NaAlGe2O6 (R3) by r2SCAN -> formation energy -2.2 eV per atom
GaTaO4 (gallium orthotantalate) (Pc) by r2SCAN -> formation energy -2.7 eV per atom
Rb3Mn2Br7 (I4/mmm) by r2SCAN+U+rVV10 fit to orders, mean field -> mean-field Néel temperature by the fit to orders 102 K
FeOF (iron(III) oxyfluoride) (P4/mbm) by r2SCAN+U -> density 3.64 g/cm³; vs measured: FeOF (rutile, P42/mnm): density = 4.53 g/cm³ (directly observed density)
Ba2TaO3N (Immm) by r2SCAN -> volume 16 Å³ per atom
NbFeGe (P-62m) by r2SCAN -> density 8.36 g/cm³, energy above competing phases 9 meV/atom, cohesive energy 5.34 eV/atom, states at Fermi level 0.52 per eV per atom
LiBrO3 (R3m) by r2SCAN -> magnetic moment 0.0 μB per atom
Y2Co5B4 (Fmmm) by r2SCAN -> largest atomic moment 0.55 μB, magnetisation 0.05 T, size of the spin polarisation at Fermi level 38 %, lead of parallel spins over the best other order 20 meV per magnetic atom
YOS (I4/mmm) by PBE -> formation energy -2.6 eV per atom
vacancy-ordered double perovskite cesium palladium(IV) bromide (Fm-3m), temperature: 300, carriers: electrons, doping: 19 by r2SCAN -> electrons' deformation potential 1.5 eV, electronic permittivity, as AMSET was given it 4.1, static permittivity, as AMSET was given it 6.3, polar phonon's effective energy 10 meV, longitudinal modulus, as AMSET was given it 20 GPa
NaAgS (F-43m) by r2SCAN+rVV10 -> density 4.47 g/cm³, energy above competing phases 61 meV/atom, cohesive energy 3.13 eV/atom
4H-barium manganese trioxide by PBE -> density 6.19 g/cm³, energy above competing phases 30 meV/atom, cohesive energy 5.32 eV/atom; vs measured: BaMnO3 (β, hexagonal, P63/mmc): density = 6.07 g/cm³ (pycnometry)